AlBN2, (11-20) film, about 8 Å thick ({110} on the underlying cubic axes), with Sc for the outermost Al; PBEsol; CBM depth below vacuum: 1.29 eV
ordered AlSe0.5S0.5 (P63mc, hexagonal), two-dimensional structure, thickness of 3 layers; PBE+D3(BJ) (remark: doubtful); CBM depth below vacuum: 4.11 eV
sederholmite (NiSe), (10-10) surface, t_film = 6.3 Å; PBE; N(E) within ~0.2 eV of E_F: 0.680 states/eV per atom
intermetallic LiPd5PtCd (P4/mmm, tetragonal); PBE; N(E) within ~0.4 eV of E_F: 0.789 states/eV per atom
SrBaNF (R3m, rhombohedral), (11-20) surface, t_film = 3.8 Å; PBE; VBM depth below vacuum: 1.78 eV
HgCd2SeTe2 (P3m1, trigonal); LAK; computed largest spacing between adjacent energy levels near the Fermi level: 0.279 eV; computed electronic gap between occupied and empty levels: 0.279 eV
intermetallic LuAl3 (P63/mmc, hexagonal), (0001) surface, t_film = 9.2 Å; PBEsol; surface energy σ: 1.38 J m⁻²
ordered Ge0.5Si2.5N4 (I-4, tetragonal); PBEsol; cell parameter a: 6.501 Å; unit cell dimension c: 6.548 Å
lead zirconium titanium oxide (Pb2ZrTiO6) (P4mm, tetragonal); HSE06; computed largest spacing between adjacent energy levels near the Fermi level: 3.063 eV; computed electronic gap between occupied and empty levels: 3.063 eV
intermetallic CoAg (R-3m, rhombohedral), (10-10) surface, t_film = 5.5 Å; LDA; N(E) within ~0.2 eV of E_F: 1.338 states/eV per atom; spin polarization ratio near the Fermi energy: -75.47 %; largest on-site spin moment: 1.831 Bohr magnetons
Ba2N (R-3m), (10-11) surface, 10.1 Å film; PBEsol; N(E) within ~0.2 eV of E_F: 0.517 states/eV per atom
rock-salt YSb, (110) surface, t_film = 13.0 Å; WC; N(E) within ~0.2 eV of E_F: 0.260 states/eV per atom
hafnium zirconium niobium nitride (HfZrNbN3) (I4mm, tetragonal), (110) surface, t_film = 4.5 Å; r2SCAN; N(E) within ~0.2 eV of E_F: 0.427 states/eV per atom
In6Se3Te2S (Cm), sheet, 1 layer; PET-OMat-S (machine-learned potential) (remark: doubtful: it includes the strain energy of another functional's geometry); ΔH_f: -0.46 eV per atom
zirconium titanium platinum silicide (ZrTiPt2Si4) (Pm, monoclinic), neutral Si vacancy (V_Si) (site 1 of 4), 32-site supercell; PBE; mean radial displacement of the defect's first coordination shell (positive outward): -0.045 Å; maximum atomic displacement in the host lattice: 0.308 Å
HfSTe (P3m1, trigonal), neutral Te vacancy (V_Te) (site 4 of 4), 36-atom supercell, referenced to the pure elements; MACE-MPA-0 (machine-learned potential) (remark: doubtful: it includes the strain energy of another functional's geometry); ΔE_f: 1.85 eV